Simulation summary

wurtzite AlN with 8.33% Zn and 8.33% Hf on the cation sublattice, (0001) epitaxial film, 0% biaxial strain, alloy modeled by one Al40Zn4Hf4N48 SQS / r2SCAN+rVV10 (remark: not checked against measurements) / static permittivity perpendicular to c (at fixed strain) 8.55 / static permittivity along c (at fixed strain) 11.33
wurtzite AlN with 8.33% Zn and 4.17% Ta on the cation sublattice, zero pressure, one Al42Zn4Ta2N48 SQS / LDA / static permittivity perpendicular to c (at fixed strain) 8.69 / static permittivity along c (at fixed strain) 10.40
wurtzite GaN with 16.7% Zn and 8.33% Ta on the cation sublattice, zero pressure, one Ga36Zn8Ta4N48 SQS / r2SCAN+rVV10 (remark: not checked against measurements) / static permittivity perpendicular to c (at fixed strain) 10.53 / static permittivity along c (at fixed strain) 11.79
AlN (wurtzite), In content 16.7% of cation sites, (0001) epitaxial film, 0% biaxial strain, alloy modeled by one Al40In8N48 SQS / r2SCAN+rVV10 (remark: not checked against measurements) / static permittivity perpendicular to c (at fixed strain) 8.40 / static permittivity along c (at fixed strain) 9.78
wurtzite GaN with Ge on 18.8% of the cation sites and compensating vacancies on 6.25% of the cation sites, stress-free, one quasi-random Ga36Ge9N48 cell / r2SCAN+rVV10 (remark: not checked against measurements) / static permittivity perpendicular to c (at fixed strain) 9.74 / static permittivity along c (at fixed strain) 10.81
GaN (wurtzite), Sb content 4.17% of cation sites, zero pressure, one Ga46Sb2N48 SQS / LDA (remark: not checked against measurements) / static permittivity perpendicular to c (at fixed strain) 11.87 / static permittivity along c (at fixed strain) 13.35
GaN (wurtzite), Gd content 33.3% of cation sites, (0001) epitaxial film, +2% biaxial strain, alloy modeled by one Ga32Gd16N48 SQS / LDA (remark: not checked against measurements) / static permittivity perpendicular to c (at fixed strain) 12.73 / static permittivity along c (at fixed strain) 16.77
wurtzite GaN with La on 33.3% of the cation sites, (0001) film at -3% biaxial strain, one quasi-random Ga32La16N48 cell / r2SCAN+rVV10 (remark: not checked against measurements) / static permittivity perpendicular to c (at fixed strain) 17.09 / static permittivity along c (at fixed strain) 20.14
wurtzite AlN with 4.17% Mg and 4.17% Ti on the cation sublattice, zero pressure, one Al44Mg2Ti2N48 SQS / PBEsol / static permittivity perpendicular to c (at fixed strain) 8.64 / static permittivity along c (at fixed strain) 10.51
ZnO (wurtzite), Mg content 4.17% of cation sites, zero pressure, one Zn46Mg2O48 SQS / PBEsol (remark: not checked against measurements) / static permittivity perpendicular to c (at fixed strain) 9.68 / static permittivity along c (at fixed strain) 10.55
wurtzite Al0.67Sc0.33N with Ti on 4.17% of the cation sites and C on 4.17% of the anion sites, stress-free, one quasi-random Al30Sc16Ti2C2N46 cell / r2SCAN / static permittivity perpendicular to c (at fixed strain) 9.98 / static permittivity along c (at fixed strain) 14.04
AlN (wurtzite), In content 33.3% of cation sites, (0001) epitaxial film, +3% biaxial strain, alloy modeled by one Al32In16N48 SQS / r2SCAN (remark: not checked against measurements) / static permittivity perpendicular to c (at fixed strain) 9.90 / static permittivity along c (at fixed strain) 11.24
GaN (wurtzite), In content 8.33% of cation sites, (0001) epitaxial film, -1% biaxial strain, alloy modeled by one Ga44In4N48 SQS / PBEsol (remark: not checked against measurements) / static permittivity perpendicular to c (at fixed strain) 10.15 / static permittivity along c (at fixed strain) 11.42
Al0.67Sc0.33N (wurtzite), La content 8.33% of cation sites, zero pressure, one Al28Sc16La4N48 SQS / r2SCAN / static permittivity perpendicular to c (at fixed strain) 11.30 / static permittivity along c (at fixed strain) 15.14
Al0.83Sc0.17N (wurtzite), Ga content 8.33% of cation sites, zero pressure, one Al36Sc8Ga4N48 SQS / HSE06 / static permittivity perpendicular to c (at fixed strain) 8.64 / static permittivity along c (at fixed strain) 10.87
wurtzite AlN with 16.7% Ca and 16.7% Si on the cation sublattice, (0001) epitaxial film, -1% biaxial strain, alloy modeled by one Al32Ca8Si8N48 SQS / LDA (remark: not checked against measurements) / static permittivity perpendicular to c (at fixed strain) 9.30 / static permittivity along c (at fixed strain) 11.03
GaN (wurtzite), Sc content 8.33% of cation sites, (0001) epitaxial film, +3% biaxial strain, alloy modeled by one Ga44Sc4N48 SQS / PBEsol (remark: not checked against measurements) / static permittivity perpendicular to c (at fixed strain) 11.44 / static permittivity along c (at fixed strain) 12.62
Al0.83Sc0.17N (wurtzite), Ga content 50% of cation sites, zero pressure, one Ga24Al16Sc8N48 SQS / HSE06 / static permittivity perpendicular to c (at fixed strain) 9.29 / static permittivity along c (at fixed strain) 11.02
wurtzite AlN carrying Ca on the cation sublattice at 8.33% site occupancy and O on the anion sublattice at 8.33% site occupancy, zero pressure, one Al44Ca4N44O4 SQS / HSE06 / static permittivity perpendicular to c (at fixed strain) 7.92 / static permittivity along c (at fixed strain) 9.75
Ga0.75Sc0.25N (wurtzite), La content 12.5% of cation sites, zero pressure, one Ga30Sc12La6N48 SQS / LDA (remark: not checked against measurements) / static permittivity perpendicular to c (at fixed strain) 13.22 / static permittivity along c (at fixed strain) 17.17
wurtzite GaN with 8.33% Ca and 8.33% Sn on the cation sublattice, zero pressure, one Ga40Ca4Sn4N48 SQS / HSE06 (remark: not checked against measurements) / static permittivity perpendicular to c (at fixed strain) 9.89 / static permittivity along c (at fixed strain) 11.50
wurtzite GaN with 4.17% Li and 4.17% Nb on the cation sublattice, zero pressure, one Ga44Li2Nb2N48 SQS / HSE06 (remark: not checked against measurements) / static permittivity perpendicular to c (at fixed strain) 9.92 / static permittivity along c (at fixed strain) 11.40
wurtzite AlN with B on 12.5% of the cation sites and La on 12.5% of the cation sites, stress-free, one quasi-random Al36B6La6N48 cell / LDA / static permittivity perpendicular to c (at fixed strain) 13.17 / static permittivity along c (at fixed strain) 14.40
AlN (wurtzite), Lu content 8.33% of cation sites, (0001) epitaxial film, -3% biaxial strain, alloy modeled by one Al44Lu4N48 SQS / r2SCAN (remark: not checked against measurements) / static permittivity perpendicular to c (at fixed strain) 7.84 / static permittivity along c (at fixed strain) 9.28
wurtzite Al0.67Sc0.33N with 4.17% Mg and 4.17% Si on the cation sublattice, zero pressure, one Al28Sc16Si2Mg2N48 SQS / r2SCAN+rVV10 / static permittivity perpendicular to c (at fixed strain) 9.48 / static permittivity along c (at fixed strain) 12.87
GaN (wurtzite), La content 8.33% of cation sites, (0001) epitaxial film, +3% biaxial strain, alloy modeled by one Ga44La4N48 SQS / r2SCAN+rVV10 (remark: not checked against measurements) / static permittivity perpendicular to c (at fixed strain) 12.29 / static permittivity along c (at fixed strain) 12.81
wurtzite AlN with Ca on 8.33% of the cation sites and Sn on 8.33% of the cation sites, stress-free, one quasi-random Al40Ca4Sn4N48 cell / r2SCAN+rVV10 / static permittivity perpendicular to c (at fixed strain) 8.58 / static permittivity along c (at fixed strain) 10.32
wurtzite Al0.75Sc0.25N with La on 16.7% of the cation sites, (0001) film at -2% biaxial strain, one quasi-random Al28Sc12La8N48 cell / PBEsol (remark: not checked against measurements) / static permittivity perpendicular to c (at fixed strain) 13.66 / static permittivity along c (at fixed strain) 16.26
wurtzite GaN with a Sc cation site fraction of 33.3% and every dopant column along c fully occupied, Ga32Sc16N48 cell at its equilibrium lattice parameters / LDA (remark: not checked against measurements) / static permittivity perpendicular to c (at fixed strain) 10.98 / static permittivity along c (at fixed strain) 13.02
wurtzite AlN with 25% Zn and 25% Si on the cation sublattice, zero pressure, one Al24Zn12Si12N48 SQS / LDA / static permittivity perpendicular to c (at fixed strain) 9.22 / static permittivity along c (at fixed strain) 10.21
wurtzite GaN with 37.5% Mg and 12.5% W on the cation sublattice, zero pressure, one Ga24Mg18W6N48 SQS / r2SCAN (remark: not checked against measurements; the gap is narrow, which makes responses unsure) / static permittivity perpendicular to c (at fixed strain) 11.79 / static permittivity along c (at fixed strain) 15.43
wurtzite AlN with Be on 16.7% of the cation sites and Hf on 16.7% of the cation sites, stress-free, one quasi-random Al32Be8Hf8N48 cell / LDA / static permittivity perpendicular to c (at fixed strain) 10.30 / static permittivity along c (at fixed strain) 15.58